crystal; system; theory; remark; result
Si(100)-(2×1), with one H on each dimer atom; "band of the antisymmetric C-H stretch of CH3 bonded to N (mixed with the antisymmetric C-H stretch of CH3 bonded to C; the higher in wavenumber of 2 such; 2 modes per cell) at the reacting site after the step Si-H* + Mo(NtBu)2(NMe2)2 → Si-Mo(NtBu)2(NMe2)* + HNMe2, 1.2 nm² cell"; r2SCAN+rVV10; the product may have lower forms; "harmonic vibrational frequency (intensity-weighted average) 3109 cm-1; anharmonic wavenumber estimated from a Morse potential 2978 cm-1; harmonic frequency with H replaced by D 2302 cm-1"
an O vacancy in amorphous In-Si oxide (In:Si = 5:1); mean over 12 sites with 2 In + 1 Si around the O site, Fermi level at the conduction band minimum, against ½O2; DFT-HSE06; "a learned potential made the glass; not checked against measurements; some of its traps are shallow in r2SCAN, and may ionise in a larger cell"; ΔEf (charge 0) 4.25 eV
the gas-phase insertion SiH2Cl2 + SiHCl → SiH2ClSiHCl2; -; PW6B95-D3(BJ)//ωB97X-D3(BJ); -; H(products) − H(reactants) at 298 K -183.8 kJ mol⁻¹
amorphous gallium-zinc oxide (1:2 Ga:Zn); "Zn atom (neighbours O at 1.86, 1.91 and 1.94 Å; nearest metal Zn at 2.76 Å; 2.15 Å from the defect) at an O vacancy (charge +2; the missing O was bonded to 3 Zn; nearest metals Zn at 2.1 Å, Zn at 2.7 Å, Zn at 2.7 Å, Ga at 3.2 Å and Zn at 3.3 Å)"; DFT-r2SCAN; "such values missed their lab check; a learned potential made the glass; includes a lasting rearrangement of the glass"; "⁶⁷Zn NQCC (C_Q) 51.3 MHz; η (EFG) 0.31"